{"formula": "amorphous In-Zn-O with In:Zn = 5:1", "case": "O atom (neighbours Zn at 2.00 Å (which has 4 O), In at 2.06 Å (4 O), In at 2.18 Å (6 O), In at 2.33 Å (6 O); 3.22 Å from the defect) at an O vacancy (charge 0; the missing O was bonded to 3 In and 1 Zn; nearest metals In at 1.8 Å, Zn at 2.4 Å, In at 2.6 Å, In at 2.7 Å and In at 3.0 Å), broadening = 1 eV, energy calibrated to expt. ZnO peak", "xc": "r2SCAN with half a core hole", "remark": "not checked against measurements; a learned potential made the glass; it may ionize in a larger cell", "oxygen K-edge photoabsorption cross section at peak 1 of 4 [Mb]": 0.98, "σ_abs at O K-edge peak 2 of 4 [Mb]": 0.84, "O K-edge absorption cross section at the 3rd of 4 peaks [Mb]": 0.56, "photoabsorption cross-section σ at O K-edge peak 4 of 4 [Mb]": 0.47}
{"formula": "CHCHCCHCCH* dissociation into CHCCHCCH* and CH* on Ir(100)", "xc": "RPBE//rev-vdW-DF2", "remark": "not checked against measurements", "ΔE_rxn (species adsorbed separately) [eV]": -0.18}
{"formula": "amorphous Ga-Zn-O with Ga:Zn = 2:1", "case": "O atom (bonded to 3 Ga at 1.86 to 1.95 Å) (the lower in coupling of 2 such), quenched structure 5, no defects", "xc": "HSE06 on r2SCAN geometries", "remark": "such values missed their lab check; a learned potential made the glass", "nuclear quadrupole coupling constant C_Q of ¹⁷O [MHz]": 5.08}
{"formula": "c-BN", "case": "chromium substitutional on boron, charge -1, spin 2, about Cs symmetry, nucleus: B with 4 N at 1.51 to 1.59 Å, 2.58 Å from the atom with the most spin, mean of 4 alike", "xc": "r2SCAN on HSE06 geometries", "remark": "in a test radical the isotropic part was over 25% off the all-electron value", "isotropic component of the boron-11 hyperfine interaction [MHz]": 3.40, "¹¹B anisotropic hyperfine constant b (A∥ = a + 2b) [MHz]": 1.21}
{"formula": "amorphous In-Ga-Zn-O (In:Ga:Zn = 1:2:1)", "case": "O atom (bonded to 2 In and 1 Ga; 3.82 Å from the defect) at interstitial H (charge -1; as a hydroxyl; nearest metals In at 2.7 Å, In at 2.9 Å, Ga at 3.1 Å, Ga at 3.2 Å and In at 3.2 Å)", "xc": "HSE06 on r2SCAN geometries", "remark": "such values missed their lab check; a learned potential made the glass; metals trap two of the electrons, and in HSE06 such forms are almost never as stable as charge +1; includes a lasting rearrangement of the glass", "nuclear quadrupole coupling constant C_Q of ¹⁷O [MHz]": 3.92}
{"formula": "hexagonal Ti", "sg": "P63/mmc, hexagonal", "case": "chlorine in an interstitial position, most favorable position, Cl 6-fold coordinated by Ti, with respect to Cl in gaseous Cl2", "xc": "r2SCAN+rVV10 on rescaled r2SCAN geometries", "remark": "not checked against measurements", "heat of solution without zero-point correction [eV]": -0.84, "energy of dissolution (r2SCAN ZPVE included) [eV]": -0.79}
{"formula": "(-111) surface of monoclinic HfO2, originally clean, then dosed with 10.7 HBr per nm²", "case": "recoil ejection of H3O from the surface, 0 K, 1.31 nm² cell, one trajectory, 6.125 eV kick of H3O as one unit along the outward surface normal, not covalently bound, O 1.57 Å beneath the topmost atom", "xc": "r2SCAN molecular dynamics", "potential energy gained by the system at time 50.57 fs [eV]": 2.27, "potential energy gained by the system at time 58.52 fs [eV]": 2.72, "potential energy gained by the system at time 68.17 fs [eV]": 3.12, "potential energy gained by the system at time 76.78 fs [eV]": 3.34}
{"formula": "O vacancy with added H near the interface of amorphous Al2O3 on SnO(001)", "case": "d_int = 1.1 Å (in a-Al2O3, from interface #1)", "xc": "TASK", "remark": "one site in one model; shallow levels aren't counted; a nearby site is lower; a lower state of another sort isn't counted", "defect charge q stable over the whole SnO bandgap [e]": 1}
{"formula": "4H-SiC", "case": "germanium–fluorine defect pair (Ge_Si–F_C), 4H polytype, +1 charge state, at the C site with 4 Si neighbors at 1.89 Å and the Si site with 4 C neighbors at 1.89–1.90 Å", "xc": "DFT (r2SCAN)", "Bader atomic charge at a single C site (distance to defect centre: 2.4 Å) [e]": -2.42, "net Bader charge of one silicon atom located 2.4 Å from the center of the defect, for the lower-valued of 2 kinds of site there [e]": 2.17, "Si Bader charge averaged over 2 atoms of the type with the higher signed value among 2 types 2.4 Å from the defect center [e]": 2.83, "⟨q_Bader⟩ over 2 C atoms at 2.8 Å from the defect centre [e]": -2.46, "⟨q_Bader⟩ over 2 C atoms at 3.0 Å from the defect centre [e]": -2.79, "⟨q_Bader⟩ over 2 C atoms at 3.1 Å from the defect centre [e]": -2.75}
{"formula": "GaN", "case": "tin–boron defect pair (Sn_Ga–B_Ga), defect charge of +1", "xc": "DFT (r2SCAN)", "remark": "such values missed their lab check, which had only other elements", "initial-state chemical shift of the gallium 2p binding energy for one atom 2.7 Å from the centre of the defect, referenced to the perfect lattice [eV]": 0.54, "initial-state Ga 2p core-level shift (CLS) in binding energy vs. pristine bulk, mean over 2 atoms 3.5 Å from the defect centre [eV]": 0.37, "initial-state Ga 2p core-level shift (CLS) in binding energy vs. pristine bulk, mean over 4 atoms 4.1 Å from the defect centre [eV]": 0.35, "initial-state chemical shift of the gallium 2p binding energy for one atom 4.6 Å from the centre of the defect, referenced to the perfect lattice [eV]": 0.33}
{"formula": "amorphous In-Ga-O with In:Ga = 2:1", "case": "In atom (bonded to 6 O at 2.13 to 2.37 Å), quenched structure 5, no defects", "xc": "DFT (r2SCAN)", "remark": "such values missed their lab check, which had only other elements; a learned potential made the glass", "¹¹⁵In quadrupolar coupling constant C_Q [MHz]": 221, "EFG asymmetry parameter η": 0.21}
{"formula": "otherwise H-terminated Si(110)", "case": "band of the Si-H stretch of SiH bonded to Ge and two Si (one mode per cell) at the reacting site after the step BH3(g) → BH2* + H* (at two bonded surface atoms (bare Ge and bare Ge)), supercell cross-section 1.3 nm²", "xc": "rev-vdW-DF2", "remark": "the product may have lower forms", "harmonic wavenumber [cm-1]": 2077}
{"formula": "hexagonal La2O3", "sg": "P-3m1, trigonal", "case": "vanadium substitutional on lanthanum, M_tot = 1 μ_B at q = +3, M_tot = 0 μ_B at q = +2", "xc": "DD-r2SCAN", "configuration coordinate displacement ΔQ for the +3/+2 transition [amu^½ Å]": 3.62, "maximum atomic displacement between charge states +3 and +2 [Å]": 0.24}
{"formula": "the aqueous cleavage of the Si-Si bond of Si(OH)3-SiH2BH3⁻ (a cluster model of boron-doped silicon) by water", "case": "3 further explicit waters, in pure water, associative path", "xc": "r2SCAN-D4/SMD//B3LYP-D4", "remark": "this method missed its lab check", "Δ‡G at 25 °C (greatest increase from the reactants or any preceding local minimum) [kJ/mol]": 146.1, "log10 of the pseudo-first-order Eyring rate constant per bond in s⁻¹ at 25 °C in pure water": -12.8}
{"formula": "gas-phase dissociative electron attachment e⁻ + Ni(allyl)2 → Ni(allyl)⁻ + allyl", "xc": "CCSD(T)//ωB97X-D3(BJ)", "remark": "not checked against measurements; some of this molecule's thresholds have a large triples correction", "0 K thermochemical threshold energy [eV]": 3.18}
{"formula": "Ni(C2H5)Cl* dissociation to NiCl* + C2H5* on Ni2Al3(10-11)-Al", "xc": "r2SCAN+rVV10//rev-vdW-DF2", "remark": "this method puts whole depositions too far uphill", "ΔE_rxn (species adsorbed separately) [eV]": -0.30}
{"formula": "a shorted capacitor of polar (Pca21) HfO2 (001) between Ti-ended TiN(111) electrodes", "case": "8 cation planes thick, rock-salt TiN strained to fit the film, abrupt single-domain model, polarization counted from cubic fluorite, with 1/2 O added and 1/2 H added for each outermost cation at its top interface, at the top electrode", "xc": "LDA on r2SCAN+rVV10 geometries", "remark": "the same calculation in r2SCAN+rVV10 missed its lab check; includes any change in the interface's bonding", "change in electron Schottky barrier height on polarization reversal (P away from minus toward the electrode) [eV]": -0.09}
{"formula": "Ru(0001) (clean)", "case": "band of the up-and-down vibration of H bonded to three Ru (one mode per cell) at the reacting site after the step EtSH → SEt* + H* (EtSH dissociates at a bond to H), supercell cross-section 1.0 nm²", "xc": "DFT-PBEsol", "remark": "not checked against measurements; the product may have lower forms", "infrared intensity per cell for polarization perpendicular to the surface [km/mol]": 0.2}
{"formula": "a free-standing (110) film of 6 cation layers cut from rutile (P42/mnm) TiO2", "case": "2×1 cell, bare, doped with 1 N for O and 1 F for O per 38 Å² cell, dopants in the middle layers", "xc": "r2SCAN+rVV10", "remark": "not checked against measurements; the k-mesh can miss a band edge", "IP (surface with the higher vacuum level) [eV]": 7.58, "ionization energy (IE) on the side with the lower vacuum energy [eV]": 7.44, "depth of the conduction band minimum below the higher of the two surface vacuum levels [eV]": 5.40, "electron affinity relative to the lower of the film's two vacuum levels [eV]": 5.27, "theoretical energy band gap (counting any surface states) [eV]": 2.2}
{"formula": "amorphous In-Ga oxide (In:Ga = 3:1)", "case": "In atom (neighbours O at 2.11, 2.14, 2.27, 2.28 and 2.37 Å; H at 1.84 Å; nearest metal Ga at 3.30 Å; 1.84 Å from the defect) at interstitial H (charge -1; as H on metal; nearest metals In at 1.8 Å, In at 2.1 Å, In at 2.8 Å, In at 2.9 Å and In at 3.5 Å)", "xc": "r2SCAN ΔSCF", "remark": "not checked against measurements; a learned potential made the glass; usually not the lowest form at this charge; without the cell's charged background, about 0.2 eV higher per unit of positive charge", "In 3d binding energy relative to the average for indium in the defect-free film [eV]": -0.01}
{"formula": "interfacial diffusion of Al along the Ti-terminated Rh(111)–TiN(111) coincidence boundary", "case": "coincidence-site match of 16:13 surface cells, θ = 13.9°, TiN strain -0.4%, -0.4%", "xc": "DFT-PBEsol", "remark": "the same calculation in r2SCAN missed its lab check; an idealized interface; metastable, as the host can rebuild around the defect", "Al_Rh–V_Rh pair migration barrier along [-101] [eV]": 1.90, "Al_Rh–V_Rh pair migration barrier along [1-21] [eV]": 1.90}
{"formula": "stepped Si(001)-2x1:H surface, SB steps, rebonded edge structure", "case": "reaction H* + H* → H2(g) (recombinative desorption) at the two atoms of the upper terrace's last dimer (Si-H and Ge-H), periodic surface cell, 4.73 nm²", "xc": "HSE06-D3(BJ)//r2SCAN+rVV10 with a CCSD(T) cluster correction", "remark": "not checked against measurements", "reaction energy ΔE_r to the isolated products [eV]": 1.79, "reaction energy to the adsorbed products, before desorption [eV]": 1.74, "energy needed to release the adsorbed product into the gas phase [eV]": 0.05}
{"formula": "HfZrO4", "sg": "Pc, monoclinic", "case": "tungsten substitutional on hafnium, polar orthorhombic phase, Hf and Zr in alternate (001) planes, charge -2, spin 1, about C1 symmetry, nucleus: O with 2 Zr at 2.12 to 2.24 Å, 1 W at 2.18 Å and 1 Hf at 2.24 Å, 2.18 Å from the atom with the most spin", "xc": "r2SCAN on HSE06 geometries", "remark": "this charge is never the stable one", "N↑ − N↓ in the atom's Voronoi cell [electrons]": 0.078}
{"formula": "bare, unpassivated (001) surface of the C54 polymorph of TiSi2", "case": "surface Ti atom (bonded to 8 Si, and to Si of the adsorbate; level with the adsorbate-free surface's top heavy atom; one of 2 alike) beside reacted SiI4 (split into Si (on Si and Ti) and 4 × I (on Ti)), at a coverage of 0.64/nm²", "xc": "PBEsol ΔSCF on r2SCAN+rVV10 geometries", "remark": "its lab check passed, but had no case like this; the thin slab distorts; the surface is metastable, as it has a lower form; other products may be lower", "Ti 2p3/2 core-level shift with respect to the substrate line [eV]": 0.52}